Simulation summary

NbV2Al (Fm-3m), at 300 K by r²SCAN -> median phonon mean free path for heat conduction 67 nm, median phonon group velocity (heat-carrying modes) 3.0 km/s, thermal-conductivity-weighted median phonon lifetime 22 ps
CdI2-type NiO₂, for T = 300 K by r2SCAN+U+rVV10 -> median phonon mean free path for heat conduction 200 nm, median phonon group velocity (heat-carrying modes) 5.4 km/s, thermal-conductivity-weighted median phonon lifetime 27 ps
15R-SiC, for T = 300 K by r²SCAN -> median phonon mean free path for heat conduction 670 nm, median phonon group velocity (heat-carrying modes) 7.1 km/s, thermal-conductivity-weighted median phonon lifetime 84 ps
Fe₃Ge (Pm3̄m), for T = 600 K by r²SCAN -> median phonon mean free path for heat conduction 4.6 nm, median phonon group velocity (heat-carrying modes) 2.6 km/s, thermal-conductivity-weighted median phonon lifetime 1.8 ps